First-principles data

Calculations on CsRb2BiF6 [R3] with GGA-PBEsol yield a lowest optical phonon frequency at Γ (imaginary shown as negative) of 60.01 cm^-1.
Calculations on HfTa2NbC4 [Pmmm] with GGA-PBEsol yield a mass per unit volume of 12.59 g/cm³, a mean nearest-neighbour (NN) spacing of 2.229 Å, a lattice parameter a of 3.168 Å, a lattice parameter b of 4.471 Å, a cell parameter along the c axis of 6.343 Å and an average Hf-site bond length (6 nearest neighbors) of 2.248 Å.